Simulation summary

r2SCAN meta-GGA gives H_O in Sc3SnO [Pm-3m] (on 1 of 8 sublattice sites) an energy of substitution of 4.8 eV.
r2SCAN meta-GGA gives Si substituting for N in CuNO3 [R-3c] (1 in 8) an energy of substitution of -6.6 eV.
GGA-PBEsol predicts that Mg_Ta in tantalum(V) oxide (Ta2O5) [Cmmm] (on 1 of 8 sublattice sites) (remark: doubtful) has an energy of substitution of 7.6 eV.
r2SCAN meta-GGA predicts that Li_Na in Na3Ca3InP4 [P63mc] (on 1 of 12 sublattice sites) has an energy of substitution of -0.1 eV.
HSE06 hybrid DFT gives Ag_Cu in NaTl3Cu4Te2O12 [C2/m] (on 1 of 8 sublattice sites) (remark: not the ground state; doubtful: it includes the strain energy of another functional's geometry) an energy of substitution of 2.0 eV.
GGA-PBEsol gives O substituting for S (site 4 of 4) in K4PdP2S8 [P-1] (1 in 16) an energy of substitution of -1.7 eV.
SOGGA gives Al_Zn in MgAgZn2 [I4/mmm] (on 1 of 16 sublattice sites) (remark: doubtful: it includes the strain energy of another functional's geometry) an energy of substitution of 0.2 eV.
GGA-PBEsol gives W_Zr (next to 4 Hf, 4 Zn and 4 Zr) in HfZr4Zn3 [P4/mmm] (on 1 of 16 sublattice sites) an energy of substitution of 1.2 eV.